Calculated properties

At the PBEsol level, a fluorine substitutional on oxygen (F_O) in MgO (q = +1) shows a radial distance R of the 6 nearest Mg atoms from F of 2.20 Å and a force constant k of the F–Mg stretch (6 nearest Mg atoms) of -0.2 eV/Å².